Computed values

1T-NiTe2 [P-3m1] was studied in r2SCAN+rVV10, where its lowest zone-center optical phonon frequency equals 84 1/cm and its maximum phonon frequency ω$_{max}$ at the Gamma point (no NAC) equals 227 1/cm.